First-principles data

Sn$_2$CdBeSb$_2$As$_2$ in Fmm2 was studied in r²SCAN, where its electronic DOS in a window of about ±0.4 eV centered on the Fermi energy equals 0.096 states/eV per atom, its highest Gamma-point phonon wavenumber of the calculated cell equals 469.6 cm⁻¹ and its ΔE$_{mix}$ vs. I$\bar{4}$2m BeCdSn$_2$As$_4$ and I$\bar{4}$2m BeCdSn$_2$Sb$_4$ equals 25.99 meV atom⁻¹.
AuPd$_4$ in Fmmm was studied in LDA, where its electronic DOS in a window of about ±0.4 eV centered on the Fermi energy equals 1.480 states/eV per atom.
Si$_6$GeCSn$_4$ in C2 (ε$_{biax}$ = +2.4% in the (001) plane) was studied in TPSS, where its electronic DOS in a window of about ±0.4 eV centered on the Fermi energy equals 0.150 states/eV per atom.
Within AM05, Fe6Al3VSi2 in Cmmm (+1.6% uniaxial strain along [001], other dimensions held) is found to have an electronic DOS in a window of about ±0.4 eV centered on the Fermi energy of 0.778 states/eV per atom.